Computed values

[r²SCAN] Hf2TiC3 in P-3m1: one-dimensional r.m.s. amplitude of vibration of hafnium atoms at 298 K = 0.045 Å, one-dimensional r.m.s. amplitude of vibration of titanium atoms at 298 K = 0.055 Å, one-dimensional r.m.s. amplitude of vibration of carbon atoms at 298 K = 0.058 Å
[r²SCAN] Ca5Al2Si2N8 in Pbcn: one-dimensional r.m.s. amplitude of vibration of calcium atoms at 298 K = 0.080 Å, one-dimensional r.m.s. amplitude of vibration of aluminum atoms at 298 K = 0.060 Å, one-dimensional r.m.s. amplitude of vibration of silicon atoms at 298 K = 0.057 Å, one-dimensional r.m.s. amplitude of vibration of nitrogen atoms at 298 K = 0.075 Å
[r²SCAN+U] Y2NiTiO6 in P21/c: one-dimensional r.m.s. amplitude of vibration of yttrium atoms at 298 K = 0.069 Å, one-dimensional r.m.s. amplitude of vibration of nickel atoms at 298 K = 0.062 Å, one-dimensional r.m.s. amplitude of vibration of titanium atoms at 298 K = 0.062 Å, one-dimensional r.m.s. amplitude of vibration of oxygen atoms at 298 K = 0.075 Å
[r²SCAN] Na4Ga3Si3O12Cl in P-43n: one-dimensional r.m.s. amplitude of vibration of sodium atoms at 298 K = 0.128 Å, one-dimensional r.m.s. amplitude of vibration of gallium atoms at 298 K = 0.086 Å, one-dimensional r.m.s. amplitude of vibration of silicon atoms at 298 K = 0.082 Å, one-dimensional r.m.s. amplitude of vibration of oxygen atoms at 298 K = 0.108 Å, one-dimensional r.m.s. amplitude of vibration of chlorine atoms at 298 K = 0.145 Å
[r²SCAN] FeB-type lanthanum monosilicide in Pnma: one-dimensional r.m.s. amplitude of vibration of lanthanum atoms at 298 K = 0.082 Å, one-dimensional r.m.s. amplitude of vibration of silicon atoms at 298 K = 0.088 Å
[r²SCAN] CsCl-type RhIn in Pm-3m: one-dimensional r.m.s. amplitude of vibration of rhodium atoms at 298 K = 0.077 Å, one-dimensional r.m.s. amplitude of vibration of indium atoms at 298 K = 0.070 Å
[r²SCAN] Nb2Ir2GaSb in I-42d: one-dimensional r.m.s. amplitude of vibration of niobium atoms at 298 K = 0.057 Å, one-dimensional r.m.s. amplitude of vibration of iridium atoms at 298 K = 0.057 Å, one-dimensional r.m.s. amplitude of vibration of gallium atoms at 298 K = 0.070 Å, one-dimensional r.m.s. amplitude of vibration of antimony atoms at 298 K = 0.060 Å
[r²SCAN+U] MgMnGa2O6 in R3: one-dimensional r.m.s. amplitude of vibration of magnesium atoms at 298 K = 0.067 Å, one-dimensional r.m.s. amplitude of vibration of manganese atoms at 298 K = 0.052 Å, one-dimensional r.m.s. amplitude of vibration of gallium atoms at 298 K = 0.060 Å, one-dimensional r.m.s. amplitude of vibration of oxygen atoms at 298 K = 0.066 Å
[r²SCAN+U] AgCoInF6 in P-31c: one-dimensional r.m.s. amplitude of vibration of silver atoms at 298 K = 0.130 Å, one-dimensional r.m.s. amplitude of vibration of cobalt atoms at 298 K = 0.122 Å, one-dimensional r.m.s. amplitude of vibration of indium atoms at 298 K = 0.118 Å, one-dimensional r.m.s. amplitude of vibration of fluorine atoms at 298 K = 0.149 Å
[r²SCAN+rVV10] Cu2MgSnTe4 in I-42m: one-dimensional r.m.s. amplitude of vibration of copper atoms at 298 K = 0.142 Å, one-dimensional r.m.s. amplitude of vibration of magnesium atoms at 298 K = 0.133 Å, one-dimensional r.m.s. amplitude of vibration of tin atoms at 298 K = 0.113 Å, one-dimensional r.m.s. amplitude of vibration of tellurium atoms at 298 K = 0.116 Å
[r²SCAN] Cu3TaTe2S2 in Cmm2: one-dimensional r.m.s. amplitude of vibration of copper atoms at 298 K = 0.119 Å, one-dimensional r.m.s. amplitude of vibration of tantalum atoms at 298 K = 0.081 Å, one-dimensional r.m.s. amplitude of vibration of tellurium atoms at 298 K = 0.100 Å, one-dimensional r.m.s. amplitude of vibration of sulfur atoms at 298 K = 0.100 Å
[r²SCAN+rVV10] NaSrAs in P-62m: one-dimensional r.m.s. amplitude of vibration of sodium atoms at 298 K = 0.121 Å, one-dimensional r.m.s. amplitude of vibration of strontium atoms at 298 K = 0.105 Å, one-dimensional r.m.s. amplitude of vibration of arsenic atoms at 298 K = 0.097 Å
[r²SCAN+U] TiTaO4 in I41md: one-dimensional r.m.s. amplitude of vibration of titanium atoms at 298 K = 0.065 Å, one-dimensional r.m.s. amplitude of vibration of tantalum atoms at 298 K = 0.063 Å, one-dimensional r.m.s. amplitude of vibration of oxygen atoms at 298 K = 0.074 Å
[r²SCAN] MnSc2Se4 in C2/m: one-dimensional r.m.s. amplitude of vibration of manganese atoms at 298 K = 0.113 Å, one-dimensional r.m.s. amplitude of vibration of scandium atoms at 298 K = 0.092 Å, one-dimensional r.m.s. amplitude of vibration of selenium atoms at 298 K = 0.088 Å
[r²SCAN+rVV10] La3AgSnSe7 in P63: one-dimensional r.m.s. amplitude of vibration of silver atoms at 298 K = 0.136 Å, one-dimensional r.m.s. amplitude of vibration of lanthanum atoms at 298 K = 0.096 Å, one-dimensional r.m.s. amplitude of vibration of tin atoms at 298 K = 0.099 Å, one-dimensional r.m.s. amplitude of vibration of selenium atoms at 298 K = 0.099 Å
[r²SCAN] lithium barium orthosilicate (Li2BaSiO4) in P63cm: one-dimensional r.m.s. amplitude of vibration of lithium atoms at 298 K = 0.111 Å, one-dimensional r.m.s. amplitude of vibration of barium atoms at 298 K = 0.111 Å, one-dimensional r.m.s. amplitude of vibration of silicon atoms at 298 K = 0.074 Å, one-dimensional r.m.s. amplitude of vibration of oxygen atoms at 298 K = 0.101 Å
[r²SCAN+rVV10] InSiSe3 in P-31m: one-dimensional r.m.s. amplitude of vibration of indium atoms at 298 K = 0.121 Å, one-dimensional r.m.s. amplitude of vibration of silicon atoms at 298 K = 0.102 Å, one-dimensional r.m.s. amplitude of vibration of selenium atoms at 298 K = 0.109 Å
[r²SCAN] Na3LiP2O7 in C2221: one-dimensional r.m.s. amplitude of vibration of sodium atoms at 298 K = 0.141 Å, one-dimensional r.m.s. amplitude of vibration of lithium atoms at 298 K = 0.116 Å, one-dimensional r.m.s. amplitude of vibration of phosphorus atoms at 298 K = 0.087 Å, one-dimensional r.m.s. amplitude of vibration of oxygen atoms at 298 K = 0.118 Å
[r²SCAN] C14 MoBe2: one-dimensional r.m.s. amplitude of vibration of molybdenum atoms at 298 K = 0.048 Å, one-dimensional r.m.s. amplitude of vibration of beryllium atoms at 298 K = 0.071 Å
[r²SCAN] NaLi2AsO4 in Pmn21: one-dimensional r.m.s. amplitude of vibration of sodium atoms at 298 K = 0.126 Å, one-dimensional r.m.s. amplitude of vibration of lithium atoms at 298 K = 0.110 Å, one-dimensional r.m.s. amplitude of vibration of arsenic atoms at 298 K = 0.078 Å, one-dimensional r.m.s. amplitude of vibration of oxygen atoms at 298 K = 0.100 Å
[r²SCAN+rVV10] molybdomenite (lead selenite): one-dimensional r.m.s. amplitude of vibration of lead atoms at 298 K = 0.124 Å, one-dimensional r.m.s. amplitude of vibration of selenium atoms at 298 K = 0.101 Å, one-dimensional r.m.s. amplitude of vibration of oxygen atoms at 298 K = 0.137 Å
[r²SCAN] CaMg5Se6 in C2/m: one-dimensional r.m.s. amplitude of vibration of calcium atoms at 298 K = 0.094 Å, one-dimensional r.m.s. amplitude of vibration of magnesium atoms at 298 K = 0.110 Å, one-dimensional r.m.s. amplitude of vibration of selenium atoms at 298 K = 0.090 Å
[r²SCAN+U] MnGeTeO6 in P-31c: one-dimensional r.m.s. amplitude of vibration of manganese atoms at 298 K = 0.081 Å, one-dimensional r.m.s. amplitude of vibration of germanium atoms at 298 K = 0.062 Å, one-dimensional r.m.s. amplitude of vibration of tellurium atoms at 298 K = 0.057 Å, one-dimensional r.m.s. amplitude of vibration of oxygen atoms at 298 K = 0.074 Å
[r²SCAN] alpha-NaCuPO4: one-dimensional r.m.s. amplitude of vibration of sodium atoms at 298 K = 0.124 Å, one-dimensional r.m.s. amplitude of vibration of copper atoms at 298 K = 0.089 Å, one-dimensional r.m.s. amplitude of vibration of phosphorus atoms at 298 K = 0.078 Å, one-dimensional r.m.s. amplitude of vibration of oxygen atoms at 298 K = 0.101 Å